Calculated properties

Compound, Functional, Remark, Result
interface of GaSb with In0.0625Al0.9375As on In0.54Al0.46As(001), HSE06+SOC, -, ΔE_c (In0.0625Al0.9375As relative to GaSb) -0.245 eV; ΔE_v (GaSb relative to In0.0625Al0.9375As) 1.24 eV; computed E_g(GaSb) 0.653 eV; computed E_g(In0.0625Al0.9375As) 1.65 eV
interface of In0.5625Al0.1875Ga0.25As with In0.3125Al0.6875As0.875Sb0.125 on InP(001), HSE06+SOC, -, ΔE_c (In0.3125Al0.6875As0.875Sb0.125 relative to In0.5625Al0.1875Ga0.25As) 0.607 eV; ΔE_v (In0.5625Al0.1875Ga0.25As relative to In0.3125Al0.6875As0.875Sb0.125) 0.0464 eV; computed E_g(In0.5625Al0.1875Ga0.25As) 0.882 eV; computed E_g(In0.3125Al0.6875As0.875Sb0.125) 1.53 eV
interface of In0.5Al0.0625Ga0.4375As with Al0.625Ga0.375As0.5Sb0.5 on InP(001), HSE06+SOC, -, ΔE_c (Al0.625Ga0.375As0.5Sb0.5 relative to In0.5Al0.0625Ga0.4375As) 0.961 eV; ΔE_v (In0.5Al0.0625Ga0.4375As relative to Al0.625Ga0.375As0.5Sb0.5) -0.146 eV; computed E_g(In0.5Al0.0625Ga0.4375As) 0.742 eV; computed E_g(Al0.625Ga0.375As0.5Sb0.5) 1.56 eV
interface of InAs with In0.5Ga0.5Sb on GaSb(001), HSE06+SOC, -, ΔE_c (In0.5Ga0.5Sb relative to InAs) 0.793 eV; ΔE_v (InAs relative to In0.5Ga0.5Sb) -0.728 eV; computed E_g(InAs) 0.263 eV; computed E_g(In0.5Ga0.5Sb) 0.328 eV
interface of PbTiO3 with CaSnO3 on KTaO3(001), a dielectric-dependent hybrid+SOC, this method failed a lab check: barrier for electrons, ΔE_c (CaSnO3 relative to PbTiO3) 0.597 eV
interface of In0.125Ga0.875As with In0.1875Al0.125Ga0.6875As on GaAs(001), HSE06+SOC, -, ΔE_c (In0.1875Al0.125Ga0.6875As relative to In0.125Ga0.875As) 0.0930 eV; ΔE_v (In0.125Ga0.875As relative to In0.1875Al0.125Ga0.6875As) 0.0472 eV; computed E_g(In0.125Ga0.875As) 1.09 eV; computed E_g(In0.1875Al0.125Ga0.6875As) 1.23 eV
interface of InAs0.375P0.625 with CdS0.6875Se0.3125 on CdS0.6875Se0.3125(110), HSE06+SOC, this method failed a lab check: barrier for electrons, ΔE_c (CdS0.6875Se0.3125 relative to InAs0.375P0.625) -0.0307 eV
interface of In0.375Ga0.625N with In0.375Al0.625N on In0.375Ga0.625N(10−10), HSE06+SOC, -, ΔE_c (In0.375Al0.625N relative to In0.375Ga0.625N) 0.527 eV; computed E_g(In0.375Ga0.625N) 1.88 eV; computed E_g(In0.375Al0.625N) 2.61 eV
In0.3125Ga0.6875As0.125Sb0.875/In0.25Al0.75As0.625Sb0.375 on GaSb(001), HSE06+SOC, -, ΔE_c (In0.25Al0.75As0.625Sb0.375 relative to In0.3125Ga0.6875As0.125Sb0.875) 0.387 eV; ΔE_v (In0.3125Ga0.6875As0.125Sb0.875 relative to In0.25Al0.75As0.625Sb0.375) 0.507 eV; computed E_g(In0.3125Ga0.6875As0.125Sb0.875) 0.333 eV; computed E_g(In0.25Al0.75As0.625Sb0.375) 1.23 eV
In0.875Ga0.125As/Al0.5Ga0.5As0.3125Sb0.6875 on In0.375Al0.625As(001), HSE06+SOC, -, ΔE_c (Al0.5Ga0.5As0.3125Sb0.6875 relative to In0.875Ga0.125As) 1.06 eV; ΔE_v (In0.875Ga0.125As relative to Al0.5Ga0.5As0.3125Sb0.6875) -0.283 eV; computed E_g(In0.875Ga0.125As) 0.376 eV; computed E_g(Al0.5Ga0.5As0.3125Sb0.6875) 1.15 eV
In0.25Ga0.75As0.1875Sb0.8125/Al0.6875Ga0.3125Sb on GaSb(001), HSE06+SOC, -, ΔE_c (Al0.6875Ga0.3125Sb relative to In0.25Ga0.75As0.1875Sb0.8125) 0.754 eV; ΔE_v (In0.25Ga0.75As0.1875Sb0.8125 relative to Al0.6875Ga0.3125Sb) 0.247 eV; computed E_g(In0.25Ga0.75As0.1875Sb0.8125) 0.335 eV; computed E_g(Al0.6875Ga0.3125Sb) 1.34 eV
interface of GaAs0.1875Sb0.8125 with AlAs on In0.375Al0.625As(110), HSE06+SOC, -, ΔE_c (AlAs relative to GaAs0.1875Sb0.8125) 0.0615 eV; ΔE_v (GaAs0.1875Sb0.8125 relative to AlAs) 1.29 eV; computed E_g(GaAs0.1875Sb0.8125) 0.509 eV; computed E_g(AlAs) 1.86 eV